With r2SCAN+rVV10, we obtain for a restructured bare (0001)-oriented beta-Si3N4 surface after exchanging 2.7 × 10¹⁴ N atoms/cm² for 3 F apiece (1.50 nm² cell) (remark: a rebuilt layer, which a real surface needn't reach; this coverage is unstable against its neighbours, or a lower structure was missed) a ⟨q_Bader⟩ before modification, surface Si sites taking up 1 added F of 3.10 e, a Q_Bader (mean, after modification) of surface Si bonded to 1 added F of 3.26 e, an initial mean bond distance to back-bonded N neighbours, intact bonds, for surface Si that takes up 1 added F of 1.772 Å and a ⟨d(Si–N)⟩ of the intact back bonds after modification for surface Si bonded to 1 of the added F atoms of 1.725 Å.

With r2SCAN+rVV10, we obtain for initially clean amorphous HfO2 after adsorption of 7.5 HBr/nm² (1.20 nm² cell) (remark: a rebuilt layer, which a real surface needn't reach; one patch of a glass that a learned potential made) a ⟨q_Bader⟩ before modification, surface O sites taking up 1 added H of -1.32 e, a Q_Bader (mean, after modification) of surface O bonded to 1 added H of -1.33 e, an initial mean bond distance to back-bonded Hf neighbours, intact bonds, for surface O that takes up 1 added H of 2.124 Å and a ⟨d(O–Hf)⟩ of the intact back bonds after modification for surface O bonded to 1 of the added H atoms of 2.224 Å.